Neutral H in an interstitial position (H_i) in CsHgAlF6 in P312 (27-atom cell, chemical potentials of the pure elements) was studied in DFT (LDA) (remark: doubtful: it includes the strain energy of another functional's geometry), where its ΔE_f equals 0.34 eV.

A neutral Ga vacancy (VGa) (site 4 of 4) in Ga2AlP2As in Pmm2 (24-atom cell, chemical potentials of the pure elements) was studied in MACE-MPA-0 (machine-learned potential), where its ΔE_f equals 3.74 eV.